Computed values

Formula & Case & Method & Remark & Result \\
\hline
Si substituting for Al at the coincidence interface of Al$_3$Sc(111) with N-terminated WC-type TaN(0001) & one solute atom per 0.87 nm², with TaN strained -1.6% and -1.6% to fit a 1:4 surface-cell match at 0° rotation & RPBE & the same calculation in r2SCAN missed its lab check; an idealized interface, with no sites tried inside the TaN; the conductor would break within itself first; the fracture surfaces are metastable & Rice-Wang change in the work of separation per solute atom (negative if embrittling) (solute on the Al3Sc fracture surface) -0.40 eV \\
interstitial H at the coincidence interface of Si-terminated CoSi2(111) with Ru(0001) & one solute atom per 0.86 nm², matched at 7:13 surface cells, rotated by 5.2°, Ru strained by 2% and 2% & RPBE & the same calculation in r2SCAN missed its lab check; an idealized interface, with no sites tried inside the Ru; the conductor would break within itself first & Rice-Wang change in the work of separation per solute atom (negative if embrittling) (solute on the CoSi2 fracture surface) -0.42 eV \\
H solute atom at the Σ9 (114) symmetric tilt grain boundary about the [1$\bar{1}$0] axis in body-centred cubic Mo & one segregated atom for every 0.84 nm² of boundary & r2SCAN & only its sign was checked against measurements & Rice-Wang change in the work of separation per solute atom (negative if embrittling) (solute at its most stable site on either fracture surface) -0.58 eV; change in the work of separation per area (solute at its most stable site on either fracture surface) -0.11 J/m² \\
silicon at the coincidence-lattice interface of rhodium (111) with the aluminum-terminated (0001) face of α-phase Al$_2$O$_3$ & one solute atom per 0.75 nm², with Al$_2$O$_3$ strained -2.2% and -2.2% to fit a 3:1 surface-cell match at 30° rotation & RPBE & the same calculation in r2SCAN missed its lab check; an idealized interface, with no sites tried inside the Al2O3; the cell's two interfaces act on each other across the thin layer & Rice-Wang change in the work of separation per solute atom (negative if embrittling) (solute on the Rh fracture surface) -0.10 eV \\
interstitial N at the coincidence interface of tetragonal MoSi2(110) with Ti(0001) & one impurity atom per 0.71 nm², near-coincidence match of 4:9 surface cells, in-plane rotation 0.1°, misfit accommodated by straining the titanium 2.8% and 2.5% & PBEsol & the same calculation in r2SCAN missed its lab check; an idealized interface, with no sites tried inside the Ti; the conductor would break within itself first & Rice-Wang change in the work of separation per solute atom (negative if embrittling) (solute on the MoSi2 fracture surface) 1.31 eV \\
oxygen at the Σ7 (111) twist boundary in face-centered cubic copper & one segregated atom for every 1.16 nm² of boundary & PBEsol & only its sign in r2SCAN was checked against measurements & Rice-Wang change in the work of separation per solute atom (negative if embrittling) (solute at its most stable site on either fracture surface) -1.21 eV \\
Mn at the [1$\bar{1}$00](11$\bar{2}$2) STGB in hcp Ru (tilt axis [1$\bar{1}$00], boundary plane (11$\bar{2}$2)) & one segregated atom for every 0.95 nm² of boundary & RPBE & only its sign in r2SCAN was checked against measurements & Rice-Wang change in the work of separation per solute atom (negative if embrittling) (solute at its most stable site on either fracture surface) -0.44 eV \\
Ni at the coincidence interface of Cu(111) with Ru(0001) & one solute atom per 0.72 nm², matched at 13:12 surface cells, rotated by 16.1°, Ru strained by -2.7% and -2.7% & PBEsol & the same calculation in r2SCAN missed its lab check; an idealized interface, with no sites tried inside the Ru; the conductor would break within itself first & Rice-Wang change in the work of separation per solute atom (negative if embrittling) (solute on the Ru fracture surface) 0.89 eV \\